DFT results

Q: What does r2SCAN+rVV10 give for a C atom (in C4H12N2Sn; bonded to 3 H and N; one of 4 alike) of reacted Sn(NMe2)4 (split into C4H12N2Sn (on Mo) and 2 × C2H6N (on Mo)) on adsorbate-free Mo(110) (at a coverage of 0.89/nm²) (remark: other products may be lower)?
A: The shortest bond length C-H is 1.09 Å, the longest bond length C-H is 1.11 Å, the bond length C-N is 1.44 Å and the height above the adsorbate-free surface's top heavy atom is 5.3 Å.

Task: estimate the r2SCAN+rVV10 result for a C atom (bonded to 3 H and C; C-C 1.50 Å; one of 3 alike) of intact adsorbed Si(OEt)4 on adsorbate-free Ru(0001) (at a coverage of 0.99/nm²).
Answer: shortest bond length C-H 1.09 Å, longest bond length C-H 1.10 Å and height above the adsorbate-free surface's top heavy atom 3.5 Å

Task: estimate the r2SCAN+rVV10 result for a C atom (bonded to 3 H and C; one of 4 alike) of intact adsorbed SiH3(NiPr2) on dried amorphous SiO2, with strained, exposed Si and 1.4 free OH per nm² (coverage 0.69 per nm²) (remark: one small patch, and a learned potential made the glass; the surface is metastable, as it has a lower form; at best metastable, as a reacted form is lower).
Answer: shortest bond length C-H 1.08 Å, longest bond length C-H 1.09 Å, bond length C-C 1.52 Å and height above the adsorbate-free surface's top heavy atom -0.3 Å

Q: What does r2SCAN+rVV10 give for a C atom (bonded to 3 H and N; one of 4 alike) of intact adsorbed SiH2(NMe2)2 on non-crystalline Al2O3 carrying 7.2 OH per nm² of surface (at a coverage of 0.90/nm²) (remark: one small patch, and a learned potential made the glass; the surface is metastable, as it has a lower form)?
A: The shortest bond length C-H is 1.09 Å, the longest bond length C-H is 1.10 Å, the bond length C-N is 1.49 Å and the height above the adsorbate-free surface's top heavy atom is 0.6 Å.

Task: estimate the r2SCAN+rVV10 result for a C atom (bonded to 2 H and C, and to Si of the surface; one of 2 alike) of intact adsorbed C2H4 on pristine CoSi2(111) terminated by a complete Si–Co–Si triple layer (at a coverage of 0.91/nm²).
Answer: shortest bond length C-H 1.09 Å, longest bond length C-H 1.10 Å, bond length C-C 1.55 Å, bond length C-Si (to the surface) 1.94 Å and height above the adsorbate-free surface's top heavy atom 1.6 Å

Q: What does r2SCAN+rVV10 give for a C atom (bonded to 3 H and N; C-N 1.49 Å) of intact adsorbed SiMe3(NMe2) on HfO2(-111) (monoclinic, clean surface) (at a coverage of 0.76/nm²)?
A: The shortest bond length C-H is 1.09 Å, the longest bond length C-H is 1.10 Å and the height above the adsorbate-free surface's top heavy atom is 2.3 Å.

Task: estimate the r2SCAN+rVV10 result for a C atom (bonded to 3 H and Si; one of 3 alike) of intact adsorbed SiMe3(NMe2) on bare Cu(111) (coverage 1.14 per nm²).
Answer: shortest bond length C-H 1.09 Å, longest bond length C-H 1.10 Å, bond length C-Si 1.86 Å and height above the adsorbate-free surface's top heavy atom 3.1 Å

Q: What does r2SCAN+rVV10 give for a C atom (in C2H6N; bonded to 3 H and N; one of 2 alike) of reacted Sn(NMe2)4 (split into C6H18N3Sn (on Ir) and C2H6N (on Ir)) on adsorbate-free Ir(111) (at a coverage of 0.98/nm²) (remark: other products may be lower)?
A: The shortest bond length C-H is 1.09 Å, the longest bond length C-H is 1.10 Å, the bond length C-N is 1.45 Å and the height above the adsorbate-free surface's top heavy atom is 3.0 Å.

Task: estimate the r2SCAN+rVV10 result for a C atom (bonded to 2 H and 2 C; one of 2 alike) of intact adsorbed BuNH2 on amorphous Si3N4 (NH2: 4.3 nm⁻², NH: 4.3 nm⁻²) (at a coverage of 0.86/nm²) (remark: one small patch, and a learned potential made the glass; the surface is metastable, as it has a lower form; a bond of the surface opens).
Answer: shortest bond length C-H 1.09 Å, longest bond length C-H 1.10 Å, bond length C-C 1.52 Å and height above the adsorbate-free surface's top heavy atom 2.6 Å

Task: estimate the r2SCAN+rVV10 result for a C atom (in C9H24HfN3; bonded to 2 H, N and C; one of 3 alike) of the adsorbed product of the step Hf(NEtMe)4 → Hf(NEtMe)3* + NEtMe* on bare TiN(100) (coverage 0.86 per nm²) (remark: the product may have lower forms).
Answer: shortest bond length C-H 1.10 Å, longest bond length C-H 1.11 Å, bond length C-N 1.46 Å, bond length C-C 1.52 Å and height above the adsorbate-free surface's top heavy atom 2.9 Å